Simulation summary

At the DFT (r2SCAN) level, Cl substituting for Al at the Σ7 (321)[-111] symmetric tilt grain boundary in CsCl-type NiAl (substituting on the most open Al site, one solute atom per 0.92 nm²) (remark: not checked against measurements) shows a segregation energy from substitutional solution in the NiAl bulk (negative when the solute is bound) of -1.28 eV.